Computed values

Within DFT-r2SCAN, ErGa₂ [P6/mmm] (remark: 4f moments left out) is found to have a magnetic moment of 0.0 Bohr magnetons per atom.
cubic perovskite BaNbO₃ [Pm3̄m] was studied in DFT-PBEsol, where its magnetic moment equals 0.0 Bohr magnetons per atom.